Task: estimate the optB88-vdW result for ZrZnInAl (Pmmm).
Answer: ΔH_f -0.3 eV/atom

Q: What does hybrid DFT (HSE06) give for Mo2PdTe3Se3 (R3) (remark: doubtful: it includes the strain energy of another functional's geometry)?
A: The ΔH_f is -0.2 eV/atom.

Task: estimate the vdW-DF-C09 result for BaCoSO (P2_1/m) (remark: doubtful: it includes the strain energy of another functional's geometry).
Answer: ΔH_f -1.7 eV/atom

Q: What does DFT (r2SCAN) give for La2PdZn (Amm2)?
A: The ΔH_f is -0.6 eV/atom.

Q: What does PET-OMat-S (machine-learned potential) give for Pt6AuSb (Fm-3m)?
A: The ΔH_f is -0.1 eV/atom.

Q: What does DFT-LDA give for TaNb2B6 (R-3m)?
A: The ΔH_f is -0.8 eV/atom.

Task: estimate the hybrid DFT (HSE06) result for Al7N2P4As (R3m).
Answer: ΔH_f -0.6 eV/atom

Q: What does hybrid DFT (HSE06) give for chalcopyrite magnesium silicon arsenide?
A: The ΔH_f is -0.4 eV/atom.